Crystal & Functional & Remark & Result \\
\hline
Pt2B (0001) (P63/mmc)/Bi4O7 (110) (P-1) & r2SCAN+rVV10 with HSE06 band edges & this method failed a lab check: a barrier's change between two metals on one substrate & n-type Schottky barrier 0.864 eV; p-type Schottky barrier 1.23 eV \\
tungsten diselenide monolayer/tantalum carbide (100) & r2SCAN+rVV10 with HSE06 band edges & this method failed a lab check: a barrier's change between two contacts, against spectra & n-type Schottky barrier 0.340 eV; p-type Schottky barrier 1.41 eV \\
silicon (110) covered by pentatitanium trisilicide & r2SCAN with HSE06 band edges & - & n-type Schottky barrier 0.316 eV; p-type Schottky barrier 0.803 eV \\
iridium oxide (110) (P42/mnm)/rubidium chloride (100) (Fm-3m) & r2SCAN+rVV10 with HSE06 band edges & this method failed a lab check: a barrier's change between two metals on one substrate & n-type Schottky barrier 3.21 eV; p-type Schottky barrier 3.09 eV \\
Cd2SeTe (110) covered by gold & r2SCAN with HSE06 band edges & this method failed a lab check: a barrier's change between two contacts on one III–V crystal; this method failed a lab check: a barrier's change between two nitrides or other such compounds on Si or Ge & n-type Schottky barrier 0.0968 eV; p-type Schottky barrier 1.00 eV \\
molybdenum phosphide (10-11) (P-6m2)/barium tritelluride (100) (P-421m) & r2SCAN+rVV10 with HSE06 band edges & this method failed a lab check: a barrier's change between two metals on one substrate & n-type Schottky barrier 0.518 eV; p-type Schottky barrier 0.864 eV \\
I4/mcm Zr2Si(211) on P63/mmc WS2(0001) & r2SCAN+rVV10 with HSE06 band edges & this method failed a lab check: a barrier's change between two metals on one substrate & n-type Schottky barrier 0.591 eV; p-type Schottky barrier 0.913 eV \\
ScRh3 (100) (Pm-3m)/silver phosphate (100) (P-43n) & r2SCAN+rVV10 with HSE06 band edges & this method failed a lab check: a barrier's change between two metals on one substrate & n-type Schottky barrier 0.185 eV; p-type Schottky barrier 1.58 eV \\
antimony (0001) (R-3m)/barium fluoride (111) (Fm-3m) & r2SCAN+rVV10 with HSE06 band edges & this method failed a lab check: a barrier's change between two metals on one substrate & n-type Schottky barrier 3.95 eV; p-type Schottky barrier 4.88 eV \\
titanium aluminide (101) on aluminum fluoride (11−20) (rhombohedral trifluoride structure) & r2SCAN+rVV10 with HSE06 band edges & - & n-type Schottky barrier 2.75 eV \\
chromium (110) on zirconia (210) (polar orthorhombic hafnia structure) & r2SCAN+rVV10 with HSE06 band edges & - & n-type Schottky barrier 1.64 eV \\
iron platinum (001) (P4/mmm)/calcium zirconate (100) (Pnma) & r2SCAN+rVV10 with HSE06 band edges & this method failed a lab check: a barrier's change between two metals on one substrate & n-type Schottky barrier 1.39 eV; p-type Schottky barrier 4.25 eV \\
HoHg (110) (Pm-3m)/zirconium triselenide (001) (P21/m) & r2SCAN+rVV10 with HSE06 band edges & this method failed a lab check: a barrier's change between two metals on one substrate; 4f levels left out & n-type Schottky barrier -0.0299 eV; p-type Schottky barrier 0.977 eV \\
gold (111) (Fm-3m)/xenon (111) (Fm-3m) & r2SCAN+rVV10 with HSE06 band edges & this method failed a lab check: a barrier's change between two metals on one substrate & n-type Schottky barrier 3.62 eV; p-type Schottky barrier 3.35 eV \\
iridium oxide (100) (P42/mnm)/tricalcium tungstate (010) (P21/c) & r2SCAN+rVV10 with HSE06 band edges & this method failed a lab check: a barrier's change between two metals on one substrate & n-type Schottky barrier 1.32 eV; p-type Schottky barrier 3.30 eV \\
molybdenum ditelluride (001) (P21/m)/AlGaN2 (010) (Pmc21) [wurtzite (10-10)] & r2SCAN+rVV10 with HSE06 band edges & this method failed a lab check: a barrier's change between two metals on one substrate & n-type Schottky barrier 2.41 eV; p-type Schottky barrier 1.98 eV \\
iron (110) on TiO2-terminated strontium titanate (001) (cubic perovskite structure) & r2SCAN+rVV10 with HSE06 band edges & - & n-type Schottky barrier 0.288 eV \\
LaZn (110) (Pm-3m)/gallium nitride (11-20) (P63mc) & r2SCAN+rVV10 with HSE06 band edges & this method failed a lab check: a barrier's change between two metals on one substrate & n-type Schottky barrier 0.975 eV; p-type Schottky barrier 2.22 eV \\
lanthanum bismuthide (100) (Fm-3m)/lead chlorofluoride (001) (P4/nmm) & r2SCAN+rVV10 with HSE06 band edges & this method failed a lab check: a barrier's change between two metals on one substrate & n-type Schottky barrier 0.276 eV; p-type Schottky barrier 4.01 eV \\
P6/mmm LaGa2(0001) on Pnma BaCu2Se2(101) & r2SCAN+rVV10 with HSE06 band edges & this method failed a lab check: a barrier's change between two metals on one substrate & n-type Schottky barrier 0.528 eV; p-type Schottky barrier 1.16 eV \\
zirconium (0001) (P63/mmc)/zinc sulfide (110) (F-43m) & r2SCAN+rVV10 with HSE06 band edges & this method failed a lab check: a barrier's change between two metals on one substrate & n-type Schottky barrier 0.910 eV; p-type Schottky barrier 2.49 eV \\
amorphous La1O0.91N0.39 on GaN & r2SCAN with hybrid band edges & a learned potential made the glass; this method failed a lab check: barrier for electrons & conduction band step from the semiconductor to the insulator 0.331 eV \\
ruthenium diboride (001) (Pmmn)/gallium oxide (100) (C2/m) & r2SCAN+rVV10 with HSE06 band edges & this method failed a lab check: a barrier's change between two metals on one substrate & n-type Schottky barrier 0.196 eV; p-type Schottky barrier 3.97 eV \\
gold (100) (Fm-3m)/iron(II) fluoride (001) (P42/mnm) & r2SCAN+rVV10 with HSE06 band edges & this method failed a lab check: a barrier's change between two metals on one substrate & n-type Schottky barrier 2.02 eV; p-type Schottky barrier 1.69 eV \\